Computed values

crystal & space group & method & remark & mixing energy relative to LaAlO$_{3}$ and LaScO$_{3}$ in the R$\bar{3}$c structure [meV/atom] \\
\hline
La$_{2}$ScAlO$_{6}$ & R$\bar{3}$ & DFT-HSE06 & doubtful: it includes the strain energy of another functional's geometry & 11.05 \\